Relaxed structures from a DFT study of these cases:
- Si on Ga's site with added H near the interface of Si3N4 on the polar faces of Al0.25Ga0.75N
- Si on Ga's site near the interface of Si3N4 on the polar faces of Al0.25Ga0.75N

They can include metastable forms and reference structures, such as a clean host or a free molecule. Learned potentials proposed many of the starting structures, and made any amorphous part.

A periodic cell (Al20Ga54H22N146Si51, charge +1, net moment 1 μB), relaxed in r2SCAN:
293
Lattice="11.4786 0 0 -0.4415 11.4701 0 -0.3003 -0.2072 23.7841" pbc="T T T"
H 7.257 10.31 0.019
N 10.193 1.202 0.473
N 0.039 6.631 0.537
N 9.172 4.409 0.68
N 6.988 1.981 0.789
N 3.83 2.716 0.833
N 0.746 3.523 0.837
N 6.087 5.027 0.767
N 2.123 8.898 0.836
N 10.559 9.681 0.814
N 4.301 11.08 0.775
N 8.298 7.37 0.917
N 5.242 8.043 0.911
N 1.632 0.419 0.951
N 3.098 5.806 0.955
N 7.462 10.42 1.002
Ga 8.741 2.498 1.233
Al 0.399 1.681 1.349
Ga 10.135 7.855 1.316
Al 9.243 10.97 1.297
Ga 6.532 0.277 1.418
Ga 3.358 0.895 1.43
Ga 5.684 3.19 1.392
Ga 10.949 4.875 1.394
Ga 7.832 5.571 1.442
Al 4.763 6.269 1.446
Ga 1.786 7.049 1.367
Al 0.837 10.188 1.401
Ga 2.575 4.095 1.45
Ga 6.985 8.631 1.542
Ga 3.899 9.331 1.488
N 9.222 10.938 3.223
N 0.353 1.755 3.273
N 8.788 2.513 3.252
N 10.961 4.849 3.312
N 10.098 7.84 3.283
N 0.858 10.074 3.317
N 6.524 0.203 3.372
N 3.487 0.952 3.383
N 5.658 3.32 3.356
N 2.573 4.053 3.402
N 7.824 5.548 3.371
N 4.823 6.328 3.372
N 1.729 7.111 3.374
N 3.893 9.319 3.419
N 6.948 8.611 3.456
Ga 1.68 0.443 3.904
Ga 10.092 1.239 3.933
Ga 6.994 2.013 3.921
Ga 9.199 4.284 3.944
Al 3.039 5.826 3.911
Ga 10.54 9.646 3.897
Ga 3.899 2.751 3.982
Ga 0.801 3.522 3.954
Al 6.085 5.054 3.969
Ga -0.039 6.612 3.985
Ga 8.333 7.341 3.974
Al 5.212 8.076 4.007
Al 2.134 8.854 3.985
Ga 7.453 10.434 3.96
Ga 4.341 11.142 4.027
N 2.994 5.841 5.843
N 1.685 0.45 5.896
N 10.093 1.215 5.899
N 6.985 1.954 5.899
N 3.889 2.743 5.93
N 0.769 3.551 5.913
N 9.25 4.294 5.901
N 6.106 5.04 5.858
N 8.343 7.362 5.927
N 5.185 8.128 5.892
N 2.155 8.853 5.898
N 10.529 9.648 5.854
N 7.427 10.453 5.927
N -0.043 6.569 5.954
N 4.368 11.126 5.986
Al 6.546 0.211 6.523
Ga 0.383 1.747 6.536
Ga 8.757 2.493 6.505
Ga 5.665 3.253 6.526
Ga 2.567 4.048 6.513
Al 10.975 4.805 6.515
Ga 7.873 5.551 6.489
Ga 4.77 6.314 6.508
Al 1.72 7.09 6.481
Ga 10.115 7.892 6.527
Ga 6.969 8.639 6.492
Al 3.887 9.365 6.514
Ga 0.813 10.134 6.51
Ga 9.217 10.902 6.518
Ga 3.447 0.956 6.557
N 6.551 0.202 8.433
N 10.981 4.819 8.414
N 7.84 5.562 8.429
N 1.726 7.087 8.373
N 6.935 8.62 8.439
N 3.896 9.327 8.409
N 3.392 0.97 8.527
N 0.417 1.729 8.501
N 8.766 2.475 8.454
N 5.629 3.272 8.488
N 2.61 4 8.478
N 4.826 6.309 8.469
N 10.142 8.064 8.525
N 0.713 10.122 8.535
N 9.297 10.808 8.518
Ga 9.2 4.302 9.026
Al 6.108 5.027 9.045
Ga -0.031 6.62 9.026
Ga 8.308 7.373 9.01
Al 5.208 8.082 9.021
Ga 10.111 1.225 9.111
Ga 6.98 1.99 9.091
Al 3.888 2.74 9.098
Ga 0.84 3.534 9.127
Ga 3.026 5.801 9.085
Ga 2.144 8.831 9.111
Ga 7.424 10.384 9.081
Ga 4.304 11.127 9.064
Al 1.67 0.446 9.169
Si 10.559 9.714 9.166
H 0.004 -0.075 10.036
N 9.19 4.308 10.945
N 6.124 4.992 10.938
N -0.015 6.626 10.94
N 8.331 7.367 10.909
N 5.205 8.079 10.905
N 3.897 2.752 10.997
N 2.963 5.831 11.03
N 10.537 9.699 11.014
N 7.419 10.401 11.034
N 4.259 11.041 11.002
N 1.687 0.442 11.113
N 10.052 1.295 11.064
N 7.032 1.975 11.06
N 0.814 3.486 11.128
N 2.18 8.793 11.069
Ga 10.962 4.853 11.53
Ga 6.456 0.166 11.59
Al 8.768 2.585 11.582
Ga 5.662 3.224 11.632
Ga 7.851 5.609 11.582
Ga 4.78 6.264 11.555
Ga 10.086 7.856 11.57
Ga 6.972 8.584 11.558
Al 3.932 9.259 11.607
Ga 3.49 0.965 11.722
Al 0.344 1.712 11.674
Al 1.671 7.053 11.676
Ga 9.094 11.028 11.745
Ga 2.604 4.049 11.785
Ga 0.973 10.098 11.865
H 0.215 1.496 13.243
H 3.691 1.11 13.295
N 6.093 0.011 13.418
N 8.938 2.953 13.382
N 10.788 5.211 13.447
N 5.008 6.11 13.448
N 6.974 8.289 13.439
N 8.081 5.784 13.489
N 1.392 7.15 13.538
N 9.995 7.845 13.462
N 4.052 8.695 13.547
N 5.576 3.139 13.723
N 2.952 4.278 13.652
N 9.029 -0.016 13.782
N 1.552 9.825 13.796
H 6.549 3.393 13.936
H -0.02 4.549 13.877
Si 9.145 4.574 13.937
H 4.256 9.628 13.947
Si 8.395 7.432 13.996
Si 5.486 7.619 14.042
Si -0.218 6.853 14.107
Si 4.554 4.657 14.212
H 0.441 2.655 14.293
Si 2.38 8.339 14.313
H 9.328 10.968 14.347
Si 5.616 1.345 14.456
Si 6.96 11.177 14.478
Si 8.844 1.725 14.56
N 0.547 3.399 14.993
N 7.272 1.379 15.138
Si 2.171 3.903 15.117
Si 0.888 10.608 15.1
N 1.526 0.808 15.366
N 10.664 10.653 15.522
N 9.198 4.324 15.601
N 3.368 2.743 15.702
N 5.688 7.658 15.749
N 8.467 7.869 15.7
N 4.661 0.47 15.764
N 10.099 1.84 15.757
N 6.588 10.178 15.783
N 4.707 4.84 15.941
N -0.389 6.802 15.855
Si 10.615 3.462 16.025
N 2.805 8.05 15.996
Si -0.1 0.812 16.134
Si 3.022 1.182 16.138
H 9.036 5.113 16.214
N 1.947 5.261 16.237
Si 7.035 8.591 16.294
Si 9.802 7.59 16.745
Si 4.368 7.932 16.744
N 1.278 10.019 16.734
Si 4.537 3.349 16.838
Si 5.269 10.867 16.778
H 6.431 2.079 16.932
Si 0.497 5.758 16.998
Si 3.438 5.398 17.051
Si -0.372 10.2 17.145
Si 2.504 9.169 17.448
N 4.24 9.58 17.377
N 11.073 4.215 17.463
N 5.696 2.372 17.58
H 6.807 6.047 17.689
N 2.592 1.355 17.785
N 10.294 8.92 17.788
N -0.146 0.318 17.854
N 9.394 6.436 17.933
N 4.05 6.707 17.947
N 6.85 0.124 18.028
N 3.487 4.008 18.049
N 7.082 8.769 18.005
H 2.039 0.616 18.194
N 0.602 6.753 18.433
H 8.739 2.143 18.512
Si 7.925 5.994 18.645
Si 7.37 10.363 18.734
Si 2.667 2.736 18.791
Si 10.06 3.889 18.905
Si 5.912 1.281 19.01
N 9.644 2.209 18.971
N 8.354 4.431 19.194
Si 10.564 6.515 19.219
N 2.103 8.854 19.183
Si 10.36 0.687 19.272
N 8.976 10.675 19.356
Si 10.107 9.299 19.494
Si 6.499 8.127 19.571
Si 4.27 6.282 19.673
N 4.976 -0.06 19.809
N 1.293 3.03 19.82
Si 1.601 7.272 19.788
N 10.929 4.983 19.928
N 3.809 2.306 19.977
N 5.421 4.908 20.017
N 2.56 5.863 20.123
N 7.496 6.864 20.099
N 4.89 7.927 20.121
N 6.398 2.481 20.231
N 9.897 7.773 20.166
N 6.638 9.756 20.172
Si 7.108 4.05 20.293
N 2.138 0.323 20.362
N -0.031 9.891 20.449
Si 1.714 10.067 20.432
Si 1.124 4.657 20.466
Si 3.771 0.745 20.649
Si 4.891 3.375 20.61
Si 4.779 9.739 20.656
Si 1.123 1.599 20.906
N 10.983 0.939 20.994
H -0.392 10.704 20.965
Si 8.693 7.376 21.32
N 0.703 7.372 21.411
H 0.16 8.236 21.37
N 3.134 9.879 21.528
Si 7.259 10.095 21.771
N 8.364 0.285 22.012
N 7.345 4.325 22.034
N 0.774 4.831 22.182
N 9.545 6.032 22.216
N 8.206 8.749 22.177
H 7.558 0.833 22.336
N 4.068 0.944 22.33
N 4.504 3.651 22.268
N 5.528 10.148 22.262
Si 9.803 1.26 22.365
N 1.663 2.297 22.396
N 10.104 3.039 22.377
H 5.47 6.147 22.398
Si -0.164 6.244 22.494
Si 8.954 4.408 22.686
Si 5.762 4.755 22.794
Si 4.046 10.829 22.806
Si 3.419 2.416 22.894
Si 0.367 3.353 22.895
H 1.9 8.668 23.598
H 10.205 9.449 23.573
H 7.937 7.322 23.689
H 4.974 7.895 23.674

A periodic cell (Al20Ga54H22N146Si51, charge +1, net moment 1 μB), relaxed in r2SCAN:
293
Lattice="11.4786 0 0 -0.4415 11.4701 0 -0.3003 -0.2072 23.7841" pbc="T T T"
H 7.248 10.306 0.02
N 10.195 1.202 0.472
N 0.042 6.63 0.539
N 9.174 4.41 0.681
N 6.987 1.98 0.789
N 3.831 2.717 0.834
N 0.748 3.523 0.838
N 6.088 5.027 0.77
N 2.126 8.896 0.837
N 10.56 9.679 0.812
N 4.304 11.079 0.777
N 8.297 7.37 0.917
N 5.243 8.043 0.917
N 1.636 0.418 0.954
N 3.099 5.805 0.961
N 7.462 10.419 1.002
Ga 8.741 2.499 1.231
Al 0.401 1.681 1.346
Ga 10.136 7.851 1.313
Al 9.243 10.968 1.293
Ga 6.535 0.276 1.421
Ga 3.364 0.895 1.428
Ga 5.686 3.19 1.394
Ga 10.95 4.873 1.397
Ga 7.833 5.571 1.444
Ga 1.787 7.049 1.372
Al 0.839 10.185 1.398
Ga 2.576 4.094 1.454
Al 4.764 6.269 1.45
Ga 6.986 8.632 1.547
Ga 3.9 9.331 1.493
N 8.786 2.517 3.247
N 9.223 10.936 3.219
N 0.355 1.754 3.269
N 10.963 4.845 3.315
N 10.098 7.833 3.28
N 0.859 10.072 3.314
N 6.53 0.202 3.376
N 3.496 0.953 3.379
N 5.66 3.32 3.358
N 2.573 4.052 3.407
N 7.824 5.547 3.373
N 4.824 6.328 3.376
N 1.73 7.112 3.38
N 3.893 9.319 3.425
N 6.949 8.612 3.462
Ga 1.687 0.443 3.888
Ga 10.09 1.241 3.92
Ga 6.995 2.013 3.923
Ga 9.2 4.284 3.946
Al 3.04 5.826 3.916
Ga 10.541 9.641 3.888
Ga 3.902 2.752 3.983
Ga 0.802 3.517 3.96
Al 6.085 5.054 3.971
Ga -0.038 6.609 3.987
Ga 8.333 7.339 3.975
Al 5.213 8.077 4.013
Al 2.132 8.856 3.992
Ga 7.46 10.435 3.966
Ga 4.345 11.142 4.03
N 2.994 5.842 5.849
N 10.525 9.621 5.838
N 1.716 0.458 5.873
N 10.076 1.234 5.878
N 6.982 1.955 5.902
N 3.893 2.747 5.932
N 0.77 3.542 5.923
N 9.249 4.297 5.903
N 6.105 5.04 5.861
N 8.339 7.358 5.929
N 5.185 8.129 5.897
N 2.15 8.858 5.909
N 7.439 10.454 5.937
N -0.04 6.561 5.956
N 4.377 11.124 5.989
Al 6.554 0.21 6.529
Ga 0.384 1.735 6.542
Ga 8.751 2.499 6.505
Ga 5.667 3.255 6.53
Ga 2.567 4.047 6.519
Al 10.977 4.799 6.52
Ga 7.871 5.55 6.493
Ga 4.77 6.314 6.512
Al 1.719 7.091 6.487
Ga 10.113 7.876 6.523
Ga 6.971 8.641 6.497
Al 3.886 9.367 6.521
Ga 0.803 10.145 6.516
Ga 9.236 10.905 6.525
Ga 3.464 0.959 6.556
H -0.038 -0.017 7.323
N 6.555 0.199 8.438
N 10.984 4.812 8.419
N 7.84 5.556 8.433
N 1.726 7.087 8.379
N 6.934 8.617 8.444
N 3.893 9.326 8.415
N 3.401 0.97 8.527
N 0.42 1.721 8.547
N 8.768 2.47 8.454
N 5.631 3.27 8.492
N 2.611 3.999 8.483
N 4.827 6.307 8.473
N 10.139 8.047 8.524
N 0.699 10.13 8.597
N 9.301 10.8 8.567
Ga 9.201 4.298 9.031
Ga -0.027 6.61 9.033
Ga 8.301 7.365 9.017
Al 5.206 8.08 9.027
Ga 10.103 1.227 9.126
Ga 6.981 1.988 9.097
Al 3.892 2.74 9.104
Ga 0.845 3.538 9.145
Al 6.108 5.024 9.051
Ga 3.028 5.801 9.091
Ga 2.144 8.828 9.127
Ga 7.42 10.379 9.097
Ga 4.309 11.124 9.071
Al 1.694 0.449 9.187
Si 10.547 9.672 9.18
N 9.194 4.303 10.949
N 6.126 4.99 10.943
N -0.015 6.629 10.945
N 8.335 7.368 10.914
N 5.205 8.078 10.911
N 3.897 2.749 11.001
N 2.965 5.83 11.035
N 10.543 9.718 11.003
N 7.416 10.399 11.046
N 4.257 11.04 11.007
N 1.671 0.437 11.097
N 10.066 1.283 11.059
N 7.038 1.972 11.064
N 0.817 3.489 11.141
N 2.183 8.79 11.08
Ga 10.963 4.856 11.537
Ga 6.453 0.166 11.598
Al 8.78 2.576 11.586
Ga 5.664 3.218 11.636
Ga 7.855 5.607 11.586
Ga 4.783 6.262 11.56
Ga 10.091 7.873 11.573
Ga 6.972 8.581 11.565
Al 3.933 9.26 11.615
Ga 3.468 0.959 11.723
Al 0.349 1.704 11.669
Al 1.673 7.052 11.683
Ga 9.105 11.022 11.734
Ga 2.607 4.048 11.792
Ga 0.964 10.104 11.85
H 0.222 1.494 13.24
H 3.659 1.099 13.291
N 6.093 0.015 13.426
N 8.946 2.95 13.384
N 6.976 8.287 13.445
N 10.79 5.212 13.453
N 8.084 5.782 13.493
N 5.012 6.109 13.453
N 1.394 7.148 13.544
N 9.997 7.848 13.464
N 4.055 8.695 13.553
N 5.579 3.137 13.729
N 2.957 4.279 13.657
N 9.032 -0.016 13.783
N 1.55 9.825 13.794
H 6.553 3.392 13.938
H -0.017 4.551 13.882
Si 9.148 4.572 13.94
Si 8.398 7.431 13.999
Si 5.488 7.618 14.047
H 4.259 9.628 13.954
Si -0.216 6.855 14.11
Si 4.558 4.657 14.218
H 0.445 2.656 14.293
Si 2.379 8.342 14.315
H 9.331 10.966 14.346
Si 5.627 1.348 14.468
Si 6.964 11.177 14.48
Si 8.852 1.722 14.562
N 0.55 3.4 14.995
N 7.28 1.379 15.144
Si 2.174 3.903 15.121
Si 0.89 10.608 15.099
N 1.53 0.808 15.369
N 10.667 10.654 15.524
N 9.2 4.322 15.605
N 3.372 2.744 15.706
N 8.469 7.868 15.702
N 4.666 0.473 15.77
N 10.104 1.839 15.761
N 5.69 7.658 15.754
N 6.591 10.178 15.786
N 4.711 4.841 15.945
N -0.387 6.802 15.858
Si 10.618 3.462 16.027
N 2.807 8.051 15.998
Si -0.095 0.811 16.136
Si 3.025 1.183 16.141
H 9.039 5.112 16.216
N 1.95 5.261 16.241
Si 7.038 8.591 16.297
Si 9.804 7.591 16.748
Si 4.37 7.932 16.747
N 1.281 10.019 16.735
Si 4.54 3.35 16.842
Si 5.272 10.867 16.781
H 6.437 2.083 16.938
Si 0.499 5.759 17
Si 3.441 5.399 17.054
Si -0.369 10.2 17.146
Si 2.506 9.17 17.45
N 4.242 9.581 17.38
N 11.076 4.215 17.465
N 5.7 2.375 17.584
H 6.809 6.047 17.692
N 2.595 1.355 17.788
N 10.296 8.921 17.79
N -0.142 0.317 17.857
N 9.397 6.436 17.936
N 6.853 0.125 18.031
N 4.051 6.708 17.95
N 7.085 8.77 18.008
N 3.49 4.009 18.053
H 2.042 0.616 18.197
N 0.604 6.754 18.435
H 8.743 2.143 18.512
Si 7.927 5.994 18.648
Si 7.373 10.364 18.736
Si 2.67 2.736 18.794
Si 10.063 3.89 18.907
Si 5.916 1.281 19.014
N 9.647 2.209 18.973
N 8.356 4.431 19.197
Si 10.567 6.516 19.221
N 2.105 8.855 19.185
Si 10.363 0.687 19.274
N 8.979 10.675 19.359
Si 10.11 9.3 19.496
Si 6.502 8.127 19.573
Si 4.273 6.282 19.676
N 4.98 -0.06 19.812
N 1.296 3.03 19.823
Si 1.604 7.273 19.791
N 10.931 4.983 19.931
N 3.811 2.306 19.98
N 5.424 4.908 20.02
N 2.562 5.864 20.126
N 7.499 6.864 20.102
N 4.893 7.928 20.124
N 6.4 2.482 20.234
N 9.9 7.774 20.168
N 6.641 9.756 20.174
Si 7.11 4.05 20.295
N 2.141 0.323 20.364
Si 1.717 10.068 20.434
Si 1.126 4.658 20.468
N -0.029 9.892 20.451
Si 4.894 3.375 20.613
Si 3.774 0.745 20.652
Si 4.782 9.739 20.658
Si 1.126 1.599 20.908
N 10.986 0.94 20.995
H -0.389 10.704 20.97
Si 8.696 7.377 21.322
N 0.705 7.373 21.414
H 0.163 8.237 21.374
N 3.137 9.88 21.53
Si 7.262 10.096 21.773
N 8.366 0.286 22.012
N 7.347 4.327 22.037
N 0.777 4.832 22.183
N 9.548 6.034 22.218
N 8.21 8.75 22.18
H 7.559 0.834 22.333
N 4.07 0.944 22.333
N 4.506 3.652 22.27
N 5.532 10.148 22.264
Si 9.805 1.261 22.365
N 1.665 2.297 22.398
N 10.106 3.041 22.378
H 5.47 6.148 22.4
Si -0.161 6.244 22.496
Si 8.957 4.41 22.687
Si 5.763 4.756 22.797
Si 4.049 10.829 22.808
Si 3.421 2.416 22.895
Si 0.369 3.353 22.895
H 1.906 8.663 23.599
H 10.205 9.446 23.571
H 7.932 7.324 23.69
H 4.976 7.896 23.68

A periodic cell (Al20Ga54H22N146Si51, charge +2), relaxed in r2SCAN:
293
Lattice="11.4786 0 0 -0.4415 11.4701 0 -0.3003 -0.2072 23.7841" pbc="T T T"
H 7.251 10.313 0.019
N 10.192 1.199 0.477
N 0.04 6.625 0.537
N 9.173 4.404 0.683
N 6.988 1.98 0.797
N 3.83 2.711 0.835
N 0.746 3.517 0.84
N 6.086 5.023 0.768
N 2.122 8.892 0.83
N 10.557 9.675 0.813
N 4.299 11.077 0.775
N 8.295 7.361 0.91
N 5.235 8.037 0.905
N 1.63 0.416 0.959
N 3.094 5.798 0.968
N 7.458 10.417 1.004
Ga 8.744 2.493 1.225
Al 0.396 1.677 1.347
Ga 10.133 7.844 1.299
Al 9.241 10.965 1.29
Ga 6.526 0.275 1.409
Ga 3.358 0.892 1.426
Ga 5.682 3.188 1.387
Ga 2.572 4.085 1.449
Ga 10.95 4.869 1.39
Ga 7.83 5.563 1.437
Al 4.762 6.263 1.441
Ga 1.784 7.045 1.362
Al 0.838 10.181 1.39
Ga 6.98 8.622 1.524
Ga 3.896 9.327 1.482
N 9.219 10.925 3.227
N 0.347 1.745 3.28
N 8.787 2.505 3.258
N 10.961 4.836 3.312
N 10.096 7.821 3.272
N 0.861 10.066 3.312
N 6.516 0.201 3.367
N 3.481 0.945 3.387
N 5.654 3.313 3.357
N 2.569 4.043 3.406
N 7.821 5.538 3.37
N 4.822 6.321 3.37
N 1.728 7.106 3.375
N 6.942 8.598 3.444
N 3.89 9.313 3.418
Ga 1.676 0.433 3.895
Ga 10.087 1.23 3.924
Ga 6.99 2.008 3.909
Ga 9.199 4.278 3.935
Al 3.038 5.819 3.898
Ga 10.548 9.622 3.866
Ga 7.435 10.421 3.926
Ga 3.897 2.744 3.977
Ga 0.799 3.511 3.951
Al 6.081 5.047 3.962
Ga -0.037 6.598 3.974
Ga 8.33 7.333 3.956
Al 5.207 8.068 3.997
Al 2.133 8.847 3.98
Ga 4.335 11.135 4.02
N 2.993 5.832 5.839
N 10.542 9.608 5.827
N 1.676 0.439 5.908
N 10.082 1.186 5.92
N 6.985 1.95 5.9
N 3.888 2.734 5.931
N 0.766 3.53 5.923
N 9.25 4.287 5.901
N 6.101 5.033 5.856
N -0.037 6.547 5.949
N 8.34 7.355 5.917
N 5.178 8.12 5.887
N 2.15 8.848 5.902
N 7.402 10.435 5.902
N 4.363 11.123 5.985
Ga 9.199 10.838 6.394
Al 6.541 0.21 6.509
Ga 0.374 1.731 6.529
Ga 8.752 2.49 6.483
Ga 5.662 3.249 6.521
Ga 2.569 4.042 6.5
Al 10.977 4.79 6.509
Ga 7.865 5.547 6.47
Ga 4.766 6.308 6.499
Al 1.722 7.081 6.474
Ga 10.118 7.855 6.503
Ga 6.958 8.624 6.476
Al 3.884 9.362 6.508
Ga 0.808 10.122 6.508
Ga 3.444 0.95 6.551
N 6.557 0.216 8.425
N 8.729 2.554 8.446
N 10.987 4.796 8.419
N 7.816 5.59 8.416
N 1.732 7.086 8.37
N 6.933 8.627 8.43
N 3.896 9.331 8.405
N 9.302 10.59 8.439
H 10.173 0.038 8.503
N 3.384 0.97 8.527
N 0.414 1.72 8.532
N 5.626 3.275 8.488
N 2.628 4.007 8.472
N 4.828 6.313 8.464
N 10.156 7.986 8.515
N 0.684 10.132 8.563
Ga 9.174 4.399 9.034
Al 6.096 5.031 9.048
Ga -0.006 6.586 9.034
Ga 8.292 7.379 9.012
Al 5.206 8.083 9.019
Ga 6.961 2.001 9.107
Al 3.893 2.738 9.101
Ga 0.895 3.573 9.147
Ga 3.041 5.812 9.087
Ga 2.154 8.828 9.116
Ga 7.383 10.382 9.084
Ga 4.301 11.128 9.064
Al 1.683 0.433 9.19
Si 10.596 9.571 9.169
Ga 10.172 1.742 9.291
N 6.128 4.993 10.941
N -0.009 6.624 10.944
N 8.336 7.373 10.908
N 5.211 8.086 10.902
N 3.896 2.75 10.998
N 9.193 4.311 10.95
N 2.97 5.835 11.03
N 10.546 9.711 10.975
N 7.425 10.414 11.022
N 4.261 11.045 10.998
N 1.664 0.433 11.095
N 10.071 1.331 11.107
N 7.036 1.981 11.067
N 0.821 3.488 11.139
N 2.185 8.794 11.068
Ga 6.452 0.173 11.6
Al 8.742 2.609 11.637
Ga 5.654 3.227 11.647
Ga 10.966 4.859 11.556
Ga 7.846 5.622 11.602
Ga 4.786 6.271 11.563
Ga 10.093 7.865 11.576
Ga 6.975 8.589 11.562
Al 3.937 9.263 11.613
Ga 3.471 0.958 11.721
Al 0.388 1.709 11.718
Al 1.679 7.056 11.685
Ga 9.11 11.022 11.719
Ga 2.62 4.057 11.8
Ga 0.977 10.1 11.863
H 3.627 1.088 13.285
H 0.235 1.477 13.273
N 6.101 0.025 13.423
N 8.938 2.974 13.411
N 6.981 8.303 13.438
N 10.791 5.221 13.461
N 8.087 5.8 13.499
N 5.021 6.117 13.45
N 1.399 7.156 13.54
N 10.004 7.86 13.461
N 4.059 8.704 13.546
N 5.584 3.141 13.729
N 2.963 4.289 13.657
N 9.043 -0.007 13.764
N 1.552 9.83 13.79
H 6.558 3.397 13.938
H -0.018 4.559 13.9
Si 9.148 4.595 13.966
Si 8.404 7.45 14.004
Si 5.494 7.629 14.047
H 4.261 9.635 13.95
Si -0.209 6.866 14.116
Si 4.564 4.667 14.223
H 0.453 2.659 14.308
Si 2.386 8.346 14.317
H 9.344 10.977 14.332
Si 5.64 1.352 14.48
Si 6.974 11.177 14.476
Si 8.859 1.731 14.576
N 0.555 3.413 14.995
N 7.292 1.378 15.146
Si 2.18 3.912 15.126
Si 0.893 10.614 15.1
N 1.534 0.814 15.367
N 10.669 10.661 15.522
N 9.207 4.337 15.624
N 3.378 2.75 15.702
N 8.476 7.88 15.702
N 4.673 0.479 15.766
N 10.115 1.848 15.761
N 5.696 7.665 15.751
N 6.599 10.183 15.782
N 4.717 4.848 15.946
N -0.381 6.811 15.859
Si 10.626 3.471 16.037
N 2.814 8.056 15.995
Si -0.088 0.815 16.143
Si 3.031 1.189 16.14
H 9.055 5.121 16.247
N 1.957 5.271 16.239
Si 7.043 8.598 16.301
Si 4.376 7.938 16.748
N 1.284 10.02 16.73
Si 4.545 3.356 16.844
Si 9.809 7.597 16.753
Si 5.279 10.873 16.783
H 6.449 2.094 16.947
Si 0.506 5.766 17.005
Si 3.446 5.405 17.057
Si -0.365 10.203 17.146
N 4.247 9.586 17.375
N 11.088 4.221 17.472
Si 2.51 9.176 17.451
N 5.703 2.379 17.586
H 6.815 6.048 17.69
N 2.599 1.36 17.785
N 10.3 8.925 17.792
N -0.137 0.32 17.858
N 9.401 6.439 17.935
N 6.856 0.128 18.031
N 4.057 6.714 17.95
N 7.088 8.774 18.008
N 3.492 4.013 18.051
H 2.052 0.619 18.196
N 0.608 6.76 18.436
H 8.737 2.151 18.536
Si 7.931 5.996 18.649
Si 7.376 10.368 18.739
Si 2.674 2.739 18.794
Si 10.069 3.893 18.913
Si 5.916 1.283 19.016
N 9.654 2.213 18.971
N 8.362 4.434 19.2
Si 10.571 6.519 19.223
N 2.109 8.859 19.183
Si 10.366 0.69 19.274
N 8.982 10.679 19.358
Si 10.113 9.303 19.499
Si 6.505 8.13 19.574
Si 4.277 6.285 19.678
N 4.982 -0.061 19.812
N 1.302 3.032 19.825
Si 1.609 7.276 19.792
N 10.937 4.988 19.934
N 3.819 2.306 19.974
N 5.427 4.91 20.021
N 2.567 5.867 20.126
N 7.501 6.866 20.101
N 4.896 7.93 20.125
N 6.406 2.482 20.236
N 9.901 7.776 20.169
N 6.644 9.758 20.175
Si 7.113 4.052 20.295
N 2.144 0.325 20.36
Si 1.719 10.07 20.434
Si 1.133 4.66 20.469
N -0.025 9.893 20.454
Si 3.777 0.746 20.65
Si 4.897 3.376 20.613
Si 4.784 9.738 20.658
Si 1.129 1.6 20.907
N 10.989 0.941 20.995
H -0.386 10.705 20.972
Si 8.697 7.379 21.322
N 0.708 7.373 21.415
H 0.165 8.238 21.375
N 3.138 9.879 21.53
Si 7.263 10.096 21.774
N 8.368 0.287 22.011
N 7.347 4.327 22.038
N 0.781 4.83 22.186
N 9.548 6.033 22.218
N 8.211 8.75 22.183
H 7.558 0.841 22.314
N 4.072 0.944 22.331
N 4.506 3.651 22.27
N 5.533 10.149 22.266
Si 9.806 1.261 22.36
N 1.666 2.294 22.399
N 10.107 3.039 22.38
H 5.469 6.149 22.402
Si -0.16 6.242 22.491
Si 8.957 4.408 22.685
Si 5.763 4.756 22.792
Si 4.048 10.827 22.804
Si 3.421 2.414 22.893
Si 0.37 3.351 22.894
H 1.901 8.66 23.592
H 10.2 9.446 23.572
H 7.932 7.308 23.682
H 4.962 7.888 23.668
